According to r²SCAN, Sn<sub>2</sub>Tl<sub>3</sub>AlLa<sub>3</sub> (Cm) has an average distance from Tl to its 6 nearest neighbors of 3.083 angstrom and an average distance from Al to its 6 nearest neighbors of 3.033 angstrom.